First-principles data

r2SCAN predicts that Cr2NiB2 (Immm) has a density of 7.058 g/cm³, a mean distance to the nearest neighbour of 1.965 Å, a lattice constant a of 3.029 Å, a lattice constant b of 4.349 Å, a lattice constant c of 6.581 Å and a mean distance from Ni to its 4 nearest neighbours of 2.001 Å.
PET-OMat-S (machine-learned potential) predicts that CoSi (Pnma) has a volume of 11.7 Å³/atom.
r2SCAN gives Ba2AgAuIn (Pmmn) (2 + 2 superlattice) a density of 7.379 g/cm³, a mean distance to the nearest neighbour of 3.162 Å, a lattice constant a of 4.822 Å, a lattice constant b of 6.544 Å, a lattice constant c of 19.81 Å and a mean distance from Ag to its 10 nearest neighbours of 3.352 Å.
r²SCAN+rVV10 predicts that MnSnNi6 (P4/mmm) (1 + 1 superlattice) has a density of states within about 0.4 eV of the Fermi level of 0.625 states/eV per atom, a spin polarisation near the Fermi level of -31.25 % and a largest spin moment on one atom of 3.620 μB.
PBEsol gives Nb4Te4SeS (P2/m) (2 + 2 superlattice) a volume of 21.7 Å³/atom.
r2SCAN gives SrNiRuSiGe (P-4m2) (2 + 2 superlattice) a formation energy of -0.60 eV/atom.
MACE-MPA-0 (machine-learned potential) predicts that Mg2CoCd3 (R-3m) has a volume of 20.0 Å³/atom.
PBEsol predicts that U2BiSbTe2 (P-4m2) (1 + 1 superlattice) has a formation energy of -0.38 eV/atom.
SCAN gives NaLiTa2O6 (R3) (1 + 1 superlattice) a mean electron effective mass of 1.09 m_e.
PBEsol gives CoNiCuSn (Pm) (2 + 2 superlattice) a density of states within about 0.4 eV of the Fermi level of 0.857 states/eV per atom, a spin polarisation near the Fermi level of -8.78 % and a largest spin moment on one atom of 0.700 μB.
OFR2 gives SrNiS3 (P63/mmc) a density of states within about 0.4 eV of the Fermi level of 0.455 states/eV per atom.
HSE06 predicts that Pt2Ge2TeSe (P21) (2 + 2 superlattice) has a mean distance from Te to its 4 nearest neighbours of 2.630 Å and a mean distance from Se to its 4 nearest neighbours of 2.576 Å.
r2SCAN predicts that NiPtSi (P4/nmm) has a density of 12.33 g/cm³, a mean distance to the nearest neighbour of 2.323 Å, a lattice constant a of 3.555 Å, a lattice constant c of 6.007 Å and a mean distance from Pt to its 13 nearest neighbours of 2.776 Å.
In experiments on Lu2O3 (C-type cubic (bixbyite), Ia-3), the formation enthalpy is -1880 kJ/mol (298 K). TPSS predicts that A-type Lu2O3 (P-3m1) (remark: doubtful: it includes the strain energy of another functional's geometry) has a formation energy of -3.60 eV/atom.
r²SCAN+D3(BJ) gives a sheet of Mg2Ga2S5 (two layers, parallel, S over a deeper S) a binding energy of the two layers of 0.273 J/m².
r2SCAN gives MgTaPtAu (P4/mmm) (2 + 2 superlattice) a density of 14.97 g/cm³, a mean distance to the nearest neighbour of 2.808 Å, a lattice constant a of 2.939 Å, a lattice constant c of 15.34 Å, a mean distance from Pt to its 12 nearest neighbours of 2.839 Å and a mean distance from Au to its 12 nearest neighbours of 2.891 Å.
HSE06 predicts that Al2Ga2N2PAs (Amm2) (1 + 1 superlattice) has a density of states within about 0.4 eV of the Fermi level of 0.042 states/eV per atom.
HLE17 predicts that Zr6CN2 (P-31m) has a density of states within about 0.4 eV of the Fermi level of 0.881 states/eV per atom.
r2SCAN gives LaCoGa2Bi (P4/mmm) a volume of 22.7 Å³/atom.
PET-MAD-S 1.6 (machine-learned potential) predicts that In2S (Cmcm) has a volume of 24.8 Å³/atom.
optB86b-vdW predicts that ordered PbSe0.5S0.5 (R-3m) (1 + 1 superlattice) has a bulk modulus of 56 GPa.
PBEsol predicts that Rb2KCu3AsP (R3m) has a volume of 25.1 Å³/atom.
HSE06 gives Pd2NiPtSi2 (Pmm2) (3 + 3 superlattice) a volume of 13.7 Å³/atom.
MACE-MPA-0 (machine-learned potential) predicts that WV2Re2Al (Pm) (2 + 2 superlattice) has a volume of 14.9 Å³/atom.